Compound  Symmetry  Case  Functional  Result
RuAl2  Fddd, no. 70  calculated at 300 K  r²SCAN  median free path ℓ of the phonons that carry heat 40 nm; median group velocity vg of the heat carriers 3.8 km s⁻¹; median lifetime of heat-carrying phonons 9.3 ps
LaSeF  Pnma, no. 62  calculated at 300 K  r2SCAN+rVV10  κ_lat 3.4 W/(m K); isotopically pure lattice thermal conductivity 3.4 W/(m K); phonon thermal conductivity for a grain size of 100 nm 2.5 W/(m K); lattice thermal diffusivity 2.2 mm²/s; volumetric heat capacity at constant volume 1.55 MJ/(m³ K); heat-capacity-weighted anharmonic phonon linewidth as a percentage of frequency 3.3
Sr2CaSnSe4  P2/m  -  r2SCAN+rVV10  root-mean-square displacement of tin atoms along a at 298 K 0.116 Å; rms vibrational amplitude of Sn in the b direction at 298 K 0.125 Å; rms thermal displacement of Sn atoms parallel to c at 298 K 0.127 Å; root-mean-square displacement of selenium atoms along a at 298 K 0.100 Å; rms vibrational amplitude of Se in the b direction at 298 K 0.100 Å; rms thermal displacement of Se atoms parallel to c at 298 K 0.101 Å
marcasite-type RuTe2  Pnnm  at 600 K  r²SCAN  ω at 50% κph accumulation 80 cm^-1; ω at 90% κph accumulation 148 cm^-1